Ta diffusion along the Σ7 (321)[-111] symmetric tilt grain boundary in fcc Rh
functional: DFT (r2SCAN)
remark: this method missed its lab check
migration barrier of the pair of substitutional Ta and a vacancy on Rh sites (along [-111]): 0.98 eV
migration barrier of the pair of substitutional Ta and a vacancy on Rh sites (along [1-45]): 1.11 eV